Formula, Space group, Method, Resistivity at 300 K [μΩ cm]
Au2In3Sb, R3m, DFT-r2SCAN, 19.7